With rev-vdW-DF2, we obtain for MnNiS2 (R3m) (remark: not the ground state) a volume of 16.9 Å³ per atom.
Calculations on rock-salt BaSe (Fm-3m) with PBE yield a mean electron effective mass of 0.41 electron masses.
With PET-OMAD-S (machine-learned potential), we obtain for Y6AlC2Pb (P4/mmm) a lowest optical phonon at the zone centre (negative if imaginary) of 73.72 cm⁻¹.
With PBEsol, we obtain for Au2PdSn3 (P-3m1) a density of states within about 0.4 eV of the Fermi level of 0.386 states/eV per atom.
Calculations on LiAlBr4 (lithium tetrabromoaluminate) (Cmmm) with PBE+D3(BJ) (remark: doubtful) yield a lowest optical phonon at the zone centre (negative if imaginary) of -56.22 cm⁻¹.
Calculations on SnGeO2 (P4/nmm) (+0.75% biaxial strain in the (001) plane) with rVV10 yield an energy relative to the unstrained cell of 0.985 meV/atom and a mean in-plane stress, positive in tension of 1.244 GPa.
With PBE, we obtain for FeSb2 (iron diantimonide) (Pnnm) (remark: doubtful) a density of states within about 0.2 eV of the Fermi level of 0.529 states/eV per atom.
With PBE, we obtain for WGeSi2O8 (P3) (remark: doubtful) a density of states within about 0.4 eV of the Fermi level of 0.465 states/eV per atom.